With rev-vdW-DF2, we obtain for the band of the bend of GeH bonded to Ge and two Si (2 modes per cell) at the reacting site after the step Si-H* + Hf(NEtMe)4 → Si-Hf(NEtMe)3* + HNEtMe on Si0.5Ge0.5(100)-(2×1), with one H on each dimer atom (1.2 nm² cell) (remark: one random arrangement of the alloy; the product may have lower forms) a harmonic band position averaged over modes with intensities as weights of 536 1/cm.
Calculations on a germanium–aluminum defect pair (Ge_Si–Al_Si) in α-quartz SiO2 [P3_221, trigonal] (net spin 2 μB at charge +1 and 1 μB at charge 0, in a metastable form at charge +1) with HISS + one-dimensional multiphonon theory with HSE06 coupling (remark: the pair isn't bound at some charges; the carrier changes its orbital on the way; such values missed their lab check badly, and real capture can be far faster) yield a direct multiphonon hole capture cross-section at 300 K, charge state 0 of 5.2e-16 cm².
With LC-ωPBE-D3(BJ)/SMD//B3LYP-D4, we obtain for the aqueous cleavage of the Si-C bond of Si(OH)F2-CH2SiH3 (a cluster model of SiC or SiCO) by HF with H3O⁺ (3 further explicit waters, etchant at 1 mol/L, its parts already together, associative path) (remark: this method missed its lab check) a free energy of activation ΔG_act (25 °C, max. rise from reactants or any prior minimum) of 150.2 kJ/mol and a log10 of the pseudo-first-order Eyring rate constant per bond in s⁻¹ at 25 °C and 1 mol/L preassociated etchant of -13.5.
With TASK on r2SCAN geometries, we obtain for InAlP2 (P-4m2) with Ge on 6.25% of the P sites (1.4×10²¹ cm⁻³) (ordered alloy, periodic array of neutral dopants, at the undoped r2SCAN lattice, no spin-orbit coupling) (remark: not checked against measurements; its carriers are neither clearly free nor bound) an energy of the electron valley a fraction 0.21 from Γ toward Z, referenced to the CBM, undoped host of 0.113 eV, a change on doping of the conduction-band valley energy at 0.21 from Γ to Z relative to E_C of 0.007 eV, an E_c(R) − E_CBM in the undoped host of 0.117 eV and a variation with doping of E_c,R − E_CBM of 0.022 eV.
With transition-state theory on RPBE with PBEsol's prefactor, we obtain for a single aluminum adatom at the B-type step edge, with its triangular microfacet, on platinum (111) (remark: the same calculation in r2SCAN+rVV10 missed its lab check on barriers; the program warned about an electronic state) a k_hop,down per path (T = 25 °C) of 3.2e+06 s⁻¹, a k_hop,down per path (T = 100 °C) of 5.5e+07 s⁻¹, a k_hop,down per path (T = 250 °C) of 1.4e+09 s⁻¹ and a k_hop,down per path (T = 400 °C) of 8.4e+09 s⁻¹.
With r2SCAN on HSE06 geometries, we obtain for a zirconium–aluminum defect pair (Zr_Y–Al_Y) in cubic Y2O3 [Ia-3, cubic] (charge 0, spin 1/2, on the Y site with 6 O at a mean 2.28 Å and the Y site with 6 O at a mean 2.28 Å, about C1 symmetry, nucleus: O with 1 Al at 1.83 Å and 3 Y at 2.40 to 2.46 Å, 2.42 Å from the atom with the most spin) (remark: in a test radical the isotropic part was over 25% off the all-electron value) an isotropic hyperfine parameter a for ¹⁷O of -22.9 MHz and an A_dip(¹⁷O) (A∥ = A_iso + 2A_dip) of -2.09 MHz.
With r2SCAN+rVV10//rev-vdW-DF2, we obtain for the reaction Al(CH3)(Cp)* → Al(Cp)* + CH3* on Al-terminated NiAl(100) (remark: the same calculation in rev-vdW-DF2 missed its lab check; an adsorbate's ring lies on the surface, and has nearly left its metal; the saddle is mainly another motion than the bond's breaking) an activation energy from the adsorbed reactant of 0.43 eV.
Calculations on an O atom (bonded to 1 Ga and 3 Zn; 3.43 Å from the defect) at interstitial H (charge +1; as a hydroxyl; nearest metals Zn at 2.3 Å, Zn at 2.5 Å, Ga at 2.6 Å, Zn at 2.8 Å and Zn at 2.9 Å) in a-GaZnO (Ga:Zn = 1:2) with r2SCAN (remark: such values missed their lab check; a learned potential made the glass) yield a C_Q (e²qQ/h) of ¹⁷O of -4.01 MHz and an EFG tensor asymmetry of 0.52.
Calculations on the surface reaction BH3(ads) + Cl(ads) → BH2(ads) + HCl(ads) on Mo(321) bearing 7.2 preadsorbed Cl per nm² (1.11 nm² cell) with optB88-vdW//rev-vdW-DF2 (remark: the same calculation in rev-vdW-DF2 missed its lab check on clean surfaces' barriers; the layer rearranges into a higher form than its reference, and a lower one may exist) yield an E_act vs. separately adsorbed reactants of 2.23 eV and a reverse barrier referenced to the products adsorbed separately of 0.76 eV.
Calculations on an O dangling bond (backed by one Si) with added H near the interface of SiO2 on Si(111) (4.2 Å into the amorphous SiO2 from interface 1) with r2SCAN (remark: one site in one model; the defect moves or rebonds away from this site; its rebonding leaves an atom further out short of a bond; a lower structure may be missing; the same calculation in HSE06 missed its lab check) yield a H binding energy (positive if bound) relative to interstitial H 5.3 Å into amorphous SiO2, Fermi level at mid-gap of Si of 1.90 eV and a H binding energy (positive if bound) relative to interstitial H 5.3 Å into amorphous SiO2, Fermi level at the CBM of Si of 2.25 eV.
Calculations on a Si atom (bonded to 3 O at 1.65 to 1.67 Å and 1 Si at 2.38 Å; 1.4 Å from the defect's centre; 1.6 Å into the amorphous SiO2 from the interface) at an O vacancy (charge 0; 0.4 Å into the amorphous SiO2 from the interface) in a stack of SiO2 on Si3N4 with r2SCAN ΔSCF on HSE06 geometries (remark: atoms' shifts narrowly missed their lab check; one small model of the interface; the frozen core made Si's shifts 12% too large in test molecules; includes this model's interface dipole) yield a Si 2p core-level shift with respect to the mean binding energy in the interior of a-Si3N4 without the defect of 1.08 eV.
With binary-encounter-Bethe (BEB) theory on G0W0 levels//ωB97X-D3(BJ), we obtain for gaseous CrBr3 (name: chromium tribromide) (remark: not checked against measurements) an electron-impact TICS at 100 eV of 15.0 Å², an electron-impact TICS at 200 eV of 11.7 Å², an electron-impact TICS at 500 eV of 6.78 Å² and an electron-impact TICS at 1000 eV of 4.10 Å².
With r2SCAN + T-matrix and Boltzmann transport, we obtain for Na on In's site in bixbyite In2O3 [Ia-3] (C2-symmetric In site, charge -2, no free-carrier scattering, 1e20 defects/cm³) (remark: this method missed its lab check on dopants that give free carriers; the defect's scattering is probably a little low; the change in the bonds probably reaches beyond the atoms calculated) a phonon thermal conductivity at 300 K with defect-induced force-constant changes but no mass difference of 11.7 W/m-K.
With rev-vdW-DF2, we obtain for the reaction SiH3Cl* → SiH3* + Cl* on Si-terminated tetragonal WSi2(112) precovered with 4.0 N(CH3)2 per nm² (1.24 nm² cell) (remark: not checked against measurements) an energy change of the surface reaction, each species adsorbed on its own of -0.79 eV.
With transition-state theory with Eckart tunneling on r2SCAN-D4//ωB97X-D3(BJ), we obtain for the gas-phase ligand exchange Rh(acac)(cod) + AlCl3 → Rh(cod)Cl + Al(acac)Cl2 (acac: acetylacetonate, cod: 1,5-cyclooctadiene) (remark: not checked against measurements; a lower saddle may exist; a far lower saddle may exist; overstated, as the saddle lies below the reactants) a log10 of the bimolecular rate constant in cm³/(molecule·s) at 100 °C (high-pressure limit) of -11.3, a log10 of the bimolecular rate constant in cm³/(molecule·s) at 200 °C (high-pressure limit) of -12.2, a log10 of the bimolecular rate constant in cm³/(molecule·s) at 300 °C (high-pressure limit) of -12.8 and a log10 of the bimolecular rate constant in cm³/(molecule·s) at 400 °C (high-pressure limit) of -13.2.
Calculations on a vacancy–lithium defect pair (V_N–Li_Al) in AlN (charge 0, spin 1/2, about Cs symmetry, nucleus: N with 4 Al at 1.85 to 1.91 Å, 1.85 Å from the atom with the most spin, mean of 2 alike, the higher in isotropic coupling's size of 2 such) with r2SCAN on HSE06 geometries yield a ¹⁴N nuclear quadrupole coupling constant of 0.34 MHz and a Voronoi atomic spin population ρ of 0.032 electrons.
With PBEsol ΔSCF on r2SCAN+rVV10 geometries, we obtain for a C atom (bonded to O and 3 C) of intact adsorbed tBuOH on bare Ru(0001) (coverage 0.99 per nm²) (remark: not checked against measurements) a core-level C 1s binding-energy shift (relative to C bonded to O and 3 C in gaseous tBuOH, after adding the adsorbate-free surface's work function) of -0.35 eV.
Calculations on the etch step (*Ge)2(*SiF)SiF + F(g) → Si-F-Si, with the radical bridging the two atoms whose bond has parted (F• breaking the Si-Si dimer bond; Ge in place of two of the site's Si neighbours) on mono-F-terminated Si(100)-(2×1) (one F bonded to each dimer atom) (1.18 nm² cell) with r2SCAN+rVV10 (remark: not checked against measurements; its electronic state is in doubt) yield a ΔE_rxn (separated reactants → product) of -3.81 eV.
Calculations on pyridine adsorbed on graphite(0001) (coverage 0.77 per nm², intact) with r2SCAN+rVV10 yield an adsorption energy (negative if bound) of -0.49 eV.
Calculations on the protonolysis channel of the gas-phase Co(CH2CHCH2)(CO)3 + (CH3)3CNH2 reaction leading to Co((CH3)3CNH)(CO)3 + CH3CHCH2 with ωB97M-V//ωB97X-D3(BJ) (remark: this method missed its lab check on transition metals' reaction enthalpies; a ground state's spin is unsure) yield a heat of reaction ΔH at 298 K of 51.0 kJ/mol, a Gibbs free energy of reaction at 100 °C and 1 bar of 34.7 kJ/mol, a Gibbs free energy of reaction at 200 °C and 1 bar of 31.3 kJ/mol, a Gibbs free energy of reaction at 300 °C and 1 bar of 28.0 kJ/mol and a Gibbs free energy of reaction at 400 °C and 1 bar of 24.8 kJ/mol.
With optB86b-vdW, we obtain for a bilayer of ZrSSe (Se-Zr-S from the bottom) on ZrSSe (S-Zr-Se from the bottom) sliding from AbC AbC to AbC BcA stacking (sites lettered from the bottom, anions in capitals) (remark: not checked against measurements) a unit-cell parameter frozen at the single-layer value of 3.708 angstrom.
With r2SCAN+rVV10, we obtain for a free-standing (001) film of 6 cation layers cut from polar orthorhombic (Pca21) ZrO2 (polar axis c, 1×2 cell, with 2 × (OH⁻ added on the positive face and H⁺ added on the negative face), doped with 1 Sr for Zr and 1 O vacancy per 53 Å² cell, dopants in the outermost cation layer at the polarization's negative face) (remark: not checked against measurements) a layer-resolved mean bond-vector change on doping, cation layer 1 from the positive polar surface of 0.00 angstrom, a layer-resolved mean bond-vector change on doping, cation layer 2 from the positive polar surface of 0.01 angstrom, a layer-resolved mean bond-vector change on doping, cation layer 3 from the positive polar surface of 0.02 angstrom, a layer-resolved mean bond-vector change on doping, cation layer 4 from the positive polar surface of 0.07 angstrom, a layer-resolved mean bond-vector change on doping, cation layer 5 from the positive polar surface of 0.30 angstrom and a layer-resolved mean bond-vector change on doping, cation layer 6 from the positive polar surface of 0.65 angstrom.
Calculations on SiH(NMe2)3 adsorbed on fluorinated anatase TiO2(101), with 5.2 terminal F and 5.2 bridging F per nm² (coverage 0.86 per nm², reacted: SiC6H19N3F (with F from the surface, unbound), 1 Si-H bond opened and 1 N-H bond formed) with rev-vdW-DF2//r2SCAN+rVV10 (remark: not checked against measurements; electrons probably enter the slab's conduction band, so it's sensitive to the cell and method; other products may be lower) yield an energy of reactive adsorption from the gas phase, negative for exothermic adsorption of -2.61 eV.
With HSE06, we obtain for Cd on Ga's site next to Fe on Ga's site in wurtzite GaN [P63mc] (charge -1, spin 5/2, about Cs symmetry, nucleus: Ga with 4 N at 1.90 to 1.96 Å, 3.2 Å from the atom with the most spin, mean of 2 alike) (remark: the isotropic part lacks core polarization) a smallest-magnitude principal value of the ⁶⁹Ga hyperfine tensor of 7.23 MHz, a ⁶⁹Ga principal hyperfine coupling constant (second largest in magnitude) of 7.86 MHz and a ⁶⁹Ga principal hyperfine coupling constant (largest in magnitude) of 11.7 MHz.